compound & symmetry & method & result & experimental value \\
\hline
(SF$_3$)(BF$_4$) & #36 & HSE06+D3 & E$_f$ -2.30 eV atom⁻¹ & (SF3)(BF4) (phase not stated): formation enthalpy -2025 kJ/mol (298 K) \\
CsSrInS3 & Cmcm & vdW-DF3-opt2 & V/N 31.4 Å³ per atom & - \\
HgTe$_6$ & #5 & r2SCAN+rVV10 & largest principal value of the r2SCAN BTE lattice thermal conductivity tensor at 300 K 0.66 W m-1 K-1 & - \\
GeSi$_2$O$_6$ & #15 & hybrid DFT (HSE06) & theoretical smallest direct band-gap energy E$_g$,dir 6.85 eV & - \\